Simulation summary

We ran r2SCAN on Pd2RhLa8 (space group No. 12) and found that its principal component of the electric field gradient at the rhodium site is -9.74 ×10²¹ V/m², its electric field gradient asymmetry η at the rhodium nucleus is 0.39, its principal component of the electric field gradient at the palladium site is 9.39 ×10²¹ V/m², its electric field gradient asymmetry η at the palladium nucleus is 0.42, its absolute value of eQV_zz/h at the palladium nucleus is 150 MHz and its highest ν_NQR(Pd) is 43.6 MHz.
When CaMg2N2(0001)/InN(0001)A is calculated with r2SCAN+rVV10, the interface dipole (ID) is -0.75 eV.
When Pd2Ge(10-10)/ZnO(10-10) is calculated with r2SCAN+rVV10 (remark: this method failed a lab check: work of separation), the separation work is 1.43 J/m².
When Al9Co4Y11 (space group No. 65) is calculated with r2SCAN, the Curie-Weiss temperature θCW is 344 K.